Computed values

LaScCS in R3m, rhombohedral was studied in MS-PBEl, where its average volume per atom equals 19.4 Å³/atom.
Within optB86b-vdW, NbZnCu₄ in F4̄3m, cubic is found to have an average volume per atom of 13.2 Å³/atom.
Zr₃Te₂ in I4/mmm, tetragonal was studied in rVV10, where its average volume per atom equals 26.4 Å³/atom.
TaNbBi₂ in Pmm2, orthorhombic was studied in DFT-PBEsol, where its average volume per atom equals 22.4 Å³/atom.